First-principles data

MACE-MPA-0 (machine-learned potential) gives Ba2AgNiSb2 [#187] an average volume per atom of 30.0 A^3/atom.